Hf4SiP in P4/mcc, (101) face, 4.0 Å film / HSE06 hybrid DFT / average DOS within approximately ±0.2 eV of the Fermi level: 0.445 states/eV per atom
Hf3VO8 in C2/m, neutral H interstitial, 36-atom cell / HSE06 hybrid DFT / calculated ε(lowest unoccupied) − ε(highest occupied): 1.687 eV / total spin moment m_s of the cell: 4 μB / maximum local spin moment: 1.654 μB
Mg6Pd2Zn in P-3m1, (11-20) face, 4.6 Å film / r2SCAN meta-GGA (remark: doubtful) / average DOS within approximately ±0.2 eV of the Fermi level: 0.487 states/eV per atom
Rb5H3Cl2 in C2/m, (010) surface, 8.7 Å film / DFT (PBEsol) (remark: doubtful: the cells may differ in a second way, such as a distortion that only some of them made, so their differences needn't come from the stated change) / γ_surf: 0.21 J/m2
SrSiAs2 in I-42d / PET-OMAD-S (machine-learned potential) / volume: 24.8 Å³ per atom
La3Ga3Ge in Imm2, (010) face, 4.4 Å film / DFT (PBEsol) / calculated energy gap: 0.00 eV
LaCrSe3 in Pnma / r2SCAN meta-GGA (remark: doubtful: it includes the strain energy of another functional's geometry) / formation energy: -1.59 eV atom⁻¹
Hf2SnSb3 in P-4m2 / MS2 / average DOS within approximately ±0.4 eV of the Fermi level: 0.349 states/eV per atom